| Formula | Case | Method | Remark | IP_vert [eV] | Adiabatic IE [eV] | Vertical first electron affinity [eV] | AEA [eV] | First VDE of the corresponding monoanion [eV] |
|---|---|---|---|---|---|---|---|---|
| gaseous GeH2(OH) | name: dihydrido(hydroxo)germanium | B2GP-PLYP-D3(BJ)//ωB97X-D3(BJ) | not checked against measurements | 8.47 | 7.46 | 0.87 | 1.62 | 2.39 |